[HSE06 on r²SCAN+rVV10 geometries] perovskite CaTiO3 with 1 Mg for Ti and 2 Ta for Ti in 8 formula units, lowest arrangement found, stress-free, space group P1 (remark: not checked against measurements): calculated electronic band gap = 3.93 eV
[ωB97M-V//ωB97X-D3(BJ)] gaseous WO2(OiPr)2, name: diisopropoxodioxotungsten: proportion of W 5d character in the extra electron's orbital in the optimised anion structure = 64 %, proportion of O 2p character in the extra electron's orbital in the optimised anion structure = 18 %, proportion of W 6s character in the extra electron's orbital in the optimised anion structure = 10 %, share of the attached electron's orbital in the relaxed anion not accounted for by the isolated atoms' occupied shells = 4 %, root-mean-square radius of the excess electron's orbital at the optimized anion geometry = 1.6 Å
[r²SCAN+rVV10] slab model of the orthorhombic Pca21 HfO₂ (010) surface (free-standing, 2 cation layers), polar axis [001], no adsorbates (remark: not checked against measurements): ⟨M–O⟩ bond length of 2-coordinated surface O atoms = 1.96 Å, average net atomic charge (Bader) of surface oxygen with 2 cation neighbors = -1.21 e, ⟨M–O⟩ bond length of 4-coordinated surface O atoms = 2.18 Å, average net atomic charge (Bader) of surface oxygen with 4 cation neighbors = -1.34 e
[r²SCAN + spin-orbit coupling + Boltzmann transport with a constant mean free path] IrIn₂ (Fddd, No. 70), r²SCAN geometry, a < b < c setting (remark: the same calculation in r2SCAN missed its lab check): 1/(e·abs(mean R_H)) at 295 K = 5.96 ×10²² cm⁻³, Hall mobility at 295 K divided by the mean free path in nm = 0.663 cm² V⁻¹ s⁻¹
[r2SCAN meta-GGA] beta-gallia (C2/m, No. 12), silicon dopant on a gallium site complexed with a carbon dopant on an oxygen site, most favourable atomic arrangement for each defect charge (remark: its two charges lie on unlike sites or axes; not checked against measurements): (1-/0) CTL above the VBM = 2.85 eV, pressure derivative of the (0/-1) level position above the valence-band maximum = 24 meV/GPa, pressure coefficient of the energy separation from the (0/-1) level up to the CBM = 21 meV/GPa
[HSE06 (relaxed in HSE06)] single N-for-O substitution in an amorphous oxide with cation composition In:Ga:Zn = 10:1:1, O site originally coordinated by Zn (1.97 Å), two In (2.13 and 2.21 Å) and Ga (2.15 Å) (remark: a learned potential made the glass; not checked against measurements, and a related check on crystals missed; the RPA puts such levels lower in energy; one site in one model): (1-/1+) CTL below the CBM = 0.28 eV
[LAK on r²SCAN geometries] low-density amorphous InGaZnO₄ (5.24 g/cm³), O atom (bonded to 2 In and 1 Ga at 1.82 to 2.24 Å), sample 4, generated by quenching, no defect introduced (remark: such values missed their lab check; a learned potential made the glass): C_Q(¹⁷O) = 4.83 MHz
[r²SCAN+rVV10] clean Rh(111), surface Rh atom (bonded to H and 9 Rh, and to As of the adsorbate; 0.1 Å above the adsorbate-free surface's top heavy atom; one of 3 alike) beside reacted AsH3 (split into As (on Rh) and 3 × H (on Rh)), coverage = 1.01/nm2 (remark: other products may be lower): bonded Rh–H distance = 1.81 Å, smallest bond length d(Rh–Rh) = 2.69 Å, largest bonded Rh–Rh distance = 2.74 Å, distance from surface Rh to the bonded As atom of the adsorbate = 2.36 Å
[rev-vdW-DF2] W on Mo's site beside O on S's site in free-standing monolayer 2H-MoS2 (remark: not checked against measurements): E_bind (energy released on pairing) for neutral pair from neutral constituents = 0.06 eV
[optB88-vdW//rev-vdW-DF2] decomposition of adsorbed WO(C₂H₄)Cl₃ to adsorbed WOCl₃ and adsorbed C₂H₄ on the W(110) surface (remark: the same calculation in rev-vdW-DF2 missed its lab check; a bond is so stretched that an adsorbate may be little more than its pieces; the barrier may be far too high, as the path may not begin at the reactant's lowest pose; only an estimate, as no saddle converged): intrinsic activation energy of the surface step, from the adsorbed reactant = 0.99 eV
[r²SCAN+rVV10] a-Zr₂Al₂O₇, reaction Al-O + NH3 → Al-NH2 + H-O of one molecule with one Al-O bond, for one 1.83 Å Al–O bond chosen for a low-energy transition state, attacked Al bonded to 5 O, leaving O bonded to 2 Al and 1 Zr at 111° and 127° to that bond (remark: barely checked against measurements; a learned potential made the glass; other bonds change too; probably about 0.2 eV too low, to judge by coupled cluster on molecules; the search is unsure in glasses with a metal; the attacked bond doesn't fully break): ΔE‡ (relative to the separated gas molecule and glass) = 0.98 eV, transition-state energy above the molecule's lowest state beside the bond = 1.31 eV
[HSE06 + Boltzmann transport with a constant relaxation time] LuNi₂Ge₂ (I4/mmm, No. 139), r²SCAN geometry (remark: the same calculation in r2SCAN missed its lab check on Hall coefficients for a constant mean free path; the mean Hall coefficient's sign depends on the scattering that is assumed): 295 K ordinary Hall coeff. (low field, B along a, − for electrons, + for holes) = 1.58 ×10⁻¹⁰ m³/C, 295 K low-field ordinary Hall coefficient (B along c, electrons negative, holes positive) = -0.905 ×10⁻¹⁰ m³/C, ordinary R_H at 295 K (low-field limit, directional average, negative if electron-like) = 0.754 ×10⁻¹⁰ m³/C
[ωB97X-D3(BJ)] gaseous SiCl2I2⁻, doublet, anion of: dichlorodiiodosilane: central atom–ligand distance d(Si–Cl) = 2.103 Å, central atom–ligand distance d(Si–I) = 2.646 Å, bond angle ∠(Cl–Si–Cl) = 103 degrees, chlorine–silicon–iodine angle = 100 degrees, bond angle ∠(I–Si–I) = 148 degrees
[ωB97M-V//ωB97X-D3(BJ)] gas-phase dissociation BCl(NMe3)⁺ → BCl + NMe3⁺ (remark: not checked against measurements): dissociation energy at 0 K = 2.18 eV
[ωB97M-V//ωB97X-D3(BJ)] complex formed between SiCl₃(CH₂CH₂CH₃) and Si(OOH)(OSiH₃)₃ before they react in the gas phase to yield Si(OSiH₃)₃(OOSiCl₂(CH₂CH₂CH₃)) and HCl, singlet; second reactant: a molecular model of a hydroperoxide; surface modeled: silica (remark: not checked against measurements): relative enthalpy ΔH at 298 K (isolated reactants taken as zero) = -26.0 kJ/mol
[ωB97M-V//ωB97X-D3(BJ)] gaseous AsOF3, name: trifluorooxoarsenic: O 2p character of the orbital vacated on vertical ionization = 86 %, F 2p character of the orbital vacated on vertical ionization = 6 %, As 4p character of the orbital vacated on vertical ionization = 5 %, root-mean-square radius of the orbital emptied on vertical ionisation = 1.1 Å
[r²SCAN+rVV10] Mg/Mo co-doped zinc-blende AlN (12.5% Mg and 4.17% Mo, as fractions of cation sites), 0 GPa, Al₄₀Mg₆Mo₂N₄₈ quasirandom supercell, single configuration (remark: not checked against measurements): unit-cell dimension a = 4.424 Å
[DD-r²SCAN] zinc-blende ZnS (F-43m), Sn on Zn's site, net spin 1 μB at charge +1 and 0 μB at charge 0 (remark: such barriers missed their lab check, and real ones can be far lower): classical barrier for electron capture at charge state +1 (configuration-coordinate diagram) = 1.44 eV, Marcus-theory energy barrier to electron capture, initial charge +1 = 0.57 eV, classical barrier for hole capture at charge state 0 (configuration-coordinate diagram) = 1.20 eV, E_b (Marcus), hole capture, q = 0 = 0.83 eV
[B2GP-PLYP-D3(BJ)//ωB97X-D3(BJ)] the gas-phase dissociative electron attachment e⁻ + SnCl3(OiPr) → SnCl2(OiPr) + Cl⁻ (remark: not checked against measurements): minimum energy thermochemically required for the reaction at 0 K = 0.03 eV
[ωB97X-D3(BJ)] gaseous Si(SiH3)Cl3⁻, doublet, anion of: trichloro(silyl)silane: r(Si-Si) = 2.328 Å, minimum Si–Cl distance between central atom and ligand = 2.119 Å, max. central atom-ligand distance d(Si-Cl) = 2.274 Å, smallest Cl-Si-Cl angle (at the central atom) = 98 degrees, largest Cl-Si-Cl angle (at the central atom) = 160 degrees, smallest Cl-Si-Si angle (at the central atom) = 94 degrees
[r²SCAN+rVV10] a regular Ge-Ge bond near the interface of nitrided GeO2 on Ge(001), 1.1 Å into the Ge from interface 2, total charge 0, reaction: among the atoms of Ge-Ge + HF, a step that breaks Ge-Ge and F-H and forms Ge-H, Ge-H and Ge-F (remark: one path at one site in one model; not checked against measurements): ΔE_rxn = 0.55 eV
[ωB97M-V/SMD//B3LYP-D4] aqueous-phase attack of the NH₂O⁻ ion that cleaves the Si–N bond of SiF₃-NHSiH₃ (a cluster representing silicon nitride), 1 M etchant, 3 more waters treated explicitly, associative channel (remark: this method missed its lab check): G_rel of the 3rd intermediate (adduct, T = 25 °C, zero at isolated reactants) = -35.2 kJ/mol, free energy ΔG of the fourth reaction intermediate referenced to infinitely separated reactants (adduct, 25 °C) = -51.3 kJ/mol, relative free energy ΔG of the adduct IM5 at 25 °C (separated reactants taken as zero) = -85.6 kJ/mol, ΔG of the product complex vs. separated reactants (25 °C) = -90.2 kJ/mol
[LC-ωPBE-D3(BJ)/SMD//B3LYP-D4] formation of P(O)(OH)₂(OB(OH)₂) and Si(OH)₄ from H₃PO₄ and Si(OH)₃(OB(OH)₂) in water, non-ionized species at 1 mol·L⁻¹ in pure water, solvent not modeled explicitly (remark: checked against only a few measurements): free energy of reaction ΔG_r (T = 25 °C) = 7.4 kJ/mol
[scalar-relativistic CCSD(T)] B–Ag pair (neutral atoms, isolated), lowest electronic state found, relative to the separated-atom limit (remark: not checked against measurements): potential energy of interaction with the atoms 1.5 Å apart = 1.250 eV, potential energy of interaction with the atoms 1.6 Å apart = -0.170 eV, potential energy of interaction with the atoms 1.8 Å apart = -1.569 eV
[HSE06 hybrid DFT] wurtzite GaN (P63mc), B on Ga's site, charge +1, spin 1/2, about C3v symmetry, nucleus: Ga with 4 N at 1.95 Å, 4.35 Å from the atom with the most spin, mean of 6 alike: ⁶⁹Ga quadrupole coupling constant = 1.35 MHz, η = 0.41, spin density integrated over the atom's Voronoi cell = 0.001 electrons, d-orbital spin population in the atom's PAW sphere = 0.001 electrons
[r²SCAN + Boltzmann transport] C54 titanium digermanide, lattice parameters ordered a < b < c (remark: this method missed its lab check): phonon-limited electrical resistivity along a at 373 K = 16.6 μΩ-cm, ρ_ph along the b axis at 373 K = 20.0 μΩ-cm, ρ_c(373 K), phonon-limited = 17.5 μΩ-cm, direction-averaged phonon-limited resistivity at 373 K = 17.9 μΩ-cm
[LAK on r²SCAN geometries] amorphous In-Zn oxide (In:Zn = 2:1), O atom (bonded to 2 In and 2 Zn at 1.96 to 2.20 Å), defect-free, quenched sample 1 (remark: such values missed their lab check; a learned potential made the glass): C_Q(¹⁷O) = -0.84 MHz
[PBEsol on r²SCAN geometries] Ta-site B in amorphous Ta₅₀Si₂₀N₃₀, averaged over the different sites (remark: not checked against measurements; a learned potential made the glass): substitutional formation energy referenced to bulk B and bulk Ta = 2.11 eV
[r2SCAN meta-GGA] amorphous In-Ga-Zn oxide (In:Ga:Zn = 5:1:6), O atom (neighbours Ga at 1.84 Å (which has 3 O), Zn at 2.07 Å (5 O), In at 2.21 Å (5 O), In at 2.56 Å (5 O); 2.49 Å from the defect) at an O vacancy holding one H (charge 0; as H on metal; the missing O was bonded to 3 In and 1 Ga; nearest metals In at 2.2 Å, Ga at 2.5 Å, In at 2.7 Å, In at 2.9 Å and Zn at 3.4 Å) (remark: not checked against measurements; a learned potential made the glass; it may ionize in a larger cell; this form is never the stable one in HSE06): isotropic component of the ¹⁷O hyperfine tensor = -44.2 MHz, ¹⁷O HFC tensor principal value of least magnitude = -33.2 MHz, principal ¹⁷O HFCC (middle in magnitude) = -33.3 MHz, ¹⁷O hyperfine coupling A_zz (largest-magnitude principal value) = -66.1 MHz
[detailed balance with unit sticking on r²SCAN+rVV10//rev-vdW-DF2] SiI₃CH₃ adsorbate on the silicon-terminated (112) face of tetragonal-phase MoSi₂ (remark: the same calculation in rev-vdW-DF2 missed its lab check on binding energies): base-10 logarithm of the desorption rate constant in s⁻¹ at 200 °C = 9.6, base-10 logarithm of the desorption rate constant in s⁻¹ at 300 °C = 10.8, base-10 logarithm of the desorption rate constant in s⁻¹ at 400 °C = 11.7
[PBEsol ΔSCF on r²SCAN+rVV10 geometries] clean Ir(111), surface Ir atom (bonded to 9 Ir, and to Cl of the adsorbate; 0.1 Å above the adsorbate-free surface's top heavy atom; one of 2 alike) beside intact adsorbed TaCl5, coverage = 0.98/nm2 (remark: its lab check passed, but had no case like this): E_B(Ir 4f7/2) (E_F = 0, calibrated to one experimental line) = 60.62 eV, Ir 4f7/2 CLS relative to the substrate component = -0.19 eV
[r²SCAN-D4//ωB97X-D3(BJ)] the gas-phase ion-pair formation e⁻ + NiMe2 → NiMe⁺ + CH3⁻ + e⁻ (remark: not checked against measurements; a ground state's spin is unsure): minimum energy thermochemically required for the reaction at 0 K = 10.04 eV